Simulation summary

Formula  Case  Functional  Remark  Result
O-substituted 4H-SiC (P63mc, 2.78% of Si atoms replaced, dopant density 1.3×10²¹ cm⁻³)  periodic array of neutral dopants, site beside 4 C (hexagonal), at the undoped r2SCAN lattice, site symmetry m, no spin-orbit coupling  LAK on r2SCAN geometries  not checked against measurements; another form is close in energy, and other methods may prefer it  shift on doping of the fourth-lowest level into which the valence band edge splits (minority spin) 0.200 eV; spectral weight of the fourth-lowest level into which the valence band edge splits (minority spin) 34 %
Si$_{3}$Ge:Mn (P-4m2, [Mn] = 7.5×10²⁰ cm⁻³, 2.08% of Si sites)  ordered alloy, periodic array of neutral dopants, site beside 2 Si and 2 Ge, at the undoped r2SCAN lattice, site symmetry mm2, no spin-orbit coupling  r2SCAN meta-GGA  not checked against measurements; another form is close in energy, and other methods may prefer it; its carriers are neither clearly free nor bound; the valence band edge is ill-defined  shift on doping of the fourth-lowest level into which the valence band edge splits (majority spin) 0.580 eV; spectral weight of the fourth-lowest level into which the valence band edge splits (majority spin) 21 %